{"formula": "U2Ni3Si6", "sg": "Cmmm", "xc": "DFT (r2SCAN)", "E_form [eV per atom]": -0.59}
{"formula": "Eu2O3", "sg": "R-3c", "xc": "DFT (r2SCAN)", "E_form [eV per atom]": -3.06, "experiment": "Eu2O3 (Ia-3): formation enthalpy = -1652 kJ/mol (298 K)"}
{"formula": "LuIr2Si2", "sg": "No. 129", "xc": "DFT (r2SCAN)", "E_form [eV per atom]": -1.09}
{"formula": "YAlSi", "sg": "I41md", "xc": "DFT (r2SCAN)", "E_form [eV per atom]": -0.67}
{"formula": "copper iron disulfide", "sg": "No. 122", "xc": "DFT (r2SCAN)", "E_form [eV per atom]": -0.54, "experiment": "formation enthalpy = -190.4 kJ/mol (tetragonal, 298 K)"}
{"formula": "KGdPd6", "sg": "No. 225", "xc": "DFT (r2SCAN)", "E_form [eV per atom]": -0.25}
{"formula": "NiFe2VO6", "sg": "No. 4", "xc": "DFT (r2SCAN)", "E_form [eV per atom]": -1.85}
{"formula": "KIOF4", "sg": "Cm", "xc": "DFT (r2SCAN)", "E_form [eV per atom]": -1.85}
{"formula": "LaRuSi", "sg": "No. 129", "xc": "rev-vdW-DF2", "E_form [eV per atom]": -0.77}
{"formula": "Y2Fe3Ir", "sg": "No. 166", "xc": "DFT (PBE)", "E_form [eV per atom]": -0.33}
{"formula": "LuAgO2", "sg": "P63/mmc", "xc": "hybrid DFT (HSE06)", "E_form [eV per atom]": -2.34}
{"formula": "Ba2EuSbO6", "sg": "No. 148", "xc": "DFT (r2SCAN)", "E_form [eV per atom]": -2.75}